DFT results

Q: What does HSE06+D3 give for γ-InSe (space group R3m) (+1.12% shear, axes [1-100] and [11-20])?
A: The average nearest-neighbor distance ⟨dNN⟩ is 2.637 angstrom, the shortest In nearest-neighbour distance is 2.637 angstrom and the first-shell In bond distance (max.) is 2.789 angstrom.

Task: estimate the HSE06 hybrid DFT result for Ge₂O₇Y₂ (space group C2/m) ((001) plane strained biaxially by +2%, remaining dimensions unchanged).
Answer: average nearest-neighbor distance ⟨dNN⟩ 1.854 angstrom, shortest Ge nearest-neighbour distance 1.757 angstrom and first-shell Ge bond distance (max.) 1.760 angstrom

Task: estimate the r2SCAN meta-GGA result for CrW₂ (space group C2/m) (lattice fixed to that of VW₂).
Answer: average nearest-neighbor distance ⟨dNN⟩ 2.668 angstrom and avg. NN distance at the Cr site (8 neighbors) 2.677 angstrom

Q: What does r2SCAN meta-GGA give for W5MoSi2 (space group P-4m2) (on the lattice of V5MoSi2)?
A: The average nearest-neighbor distance ⟨dNN⟩ is 2.424 angstrom and the avg. NN distance at the W site (14 neighbors) is 2.738 angstrom.

Q: What does DFT (PBEsol) give for Na₂O₂Pt (space group P-3m1) (lattice fixed to that of Na₂NiO₂)?
A: The average nearest-neighbor distance ⟨dNN⟩ is 2.197 angstrom and the avg. NN distance at the Pt site (6 neighbors) is 2.116 angstrom.

Q: What does r2SCAN meta-GGA give for ZnCdGe2P3As (space group P1) (on the lattice of ZnCdSi2P3As)?
A: The average nearest-neighbor distance ⟨dNN⟩ is 2.336 angstrom and the avg. NN distance at the Ge site (4 neighbors) is 2.326 angstrom.

Task: estimate the r2SCAN meta-GGA result for B₂Co₂Mo (space group I4/mmm) (lattice fixed to that of NbCo₂B₂).
Answer: average nearest-neighbor distance ⟨dNN⟩ 2.077 angstrom and avg. NN distance at the Mo site (16 neighbors) 2.626 angstrom

Q: What does r2SCAN meta-GGA give for ordered Sr₂AsCl₀.₅Br₀.₅ (space group P2/m) ((100) plane strained biaxially by +2%, remaining dimensions unchanged)?
A: The average nearest-neighbor distance ⟨dNN⟩ is 3.160 angstrom, the shortest Cl nearest-neighbour distance is 3.366 angstrom and the first-shell Cl bond distance (max.) is 3.367 angstrom.

Q: What does r2SCAN meta-GGA give for HfSbTi (space group I4mm) (lattice fixed to that of TiNbSb)?
A: The average nearest-neighbor distance ⟨dNN⟩ is 2.890 angstrom and the avg. NN distance at the Hf site (10 neighbors) is 2.928 angstrom.

Task: estimate the r2SCAN+D3(BJ) result for Al₂NP (space group R3m) ((0001) plane strained biaxially by -3.6%, remaining dimensions unchanged).
Answer: average nearest-neighbor distance ⟨dNN⟩ 1.982 angstrom, shortest P nearest-neighbour distance 2.202 angstrom and first-shell P bond distance (max.) 2.292 angstrom

Task: estimate the HSE06+D3 result for AsS₃Zn (space group C2/m) ((001) plane strained biaxially by +1.5%, remaining dimensions unchanged).
Answer: average nearest-neighbor distance ⟨dNN⟩ 2.242 angstrom, shortest Zn nearest-neighbour distance 2.581 angstrom and first-shell Zn bond distance (max.) 2.604 angstrom

Task: estimate the DFT (PBEsol) result for Bi₂MgSn₂ (space group Cmc2₁) (lattice fixed to that of MgSn₂Sb₂).
Answer: average nearest-neighbor distance ⟨dNN⟩ 3.074 angstrom and d_avg (Bi site to first-shell neighbours) 3.173 angstrom

Task: estimate the r2SCAN meta-GGA result for B₂GaN₂P (space group I-4m2) ((110) plane strained biaxially by -1.5%, remaining dimensions unchanged).
Answer: average nearest-neighbor distance ⟨dNN⟩ 1.764 angstrom, shortest B nearest-neighbour distance 1.697 angstrom and first-shell B bond distance (max.) 1.889 angstrom

Task: estimate the r2SCAN meta-GGA result for rock-salt HfN (space group Fm-3m) (+1.8% shear strain between [001] and [110]).
Answer: average nearest-neighbor distance ⟨dNN⟩ 2.263 angstrom, shortest Hf nearest-neighbour distance 2.263 angstrom and first-shell Hf bond distance (max.) 2.263 angstrom

Task: estimate the r2SCAN meta-GGA result for Lu₅O₁₂ScW (space group P1) (lattice fixed to that of YLu₅WO₁₂).
Answer: average nearest-neighbor distance ⟨dNN⟩ 2.057 angstrom and avg. NN distance at the Sc site (7 neighbors) 2.289 angstrom

Q: What does r2SCAN+rVV10 give for OSn (space group Pmn2₁) (+0.75% shear, axes [100] and [010])?
A: The average nearest-neighbor distance ⟨dNN⟩ is 2.117 angstrom, the shortest O nearest-neighbour distance is 2.117 angstrom and the first-shell O bond distance (max.) is 2.127 angstrom.